{"formula": "amorphous SiO2 with 4.1 OH per nm²", "case": "band of the C-H stretch of CH bonded to two C and Ru (5 modes per cell) at the reacting site before the step O-H* + O-Ru(C5H5)* → (O)2Ru* + CpH (earlier: RuCp2 binds at O-H and loses Cp as CpH), 1.5 nm² cell", "xc": "r2SCAN+rVV10", "remark": "one small patch, and a learned potential made the glass", "average bond length for the stretching mode [angstrom]": 1.081, "Cartesian IFC between the bonded atoms in the bond direction [eV/Å²]": 33.8}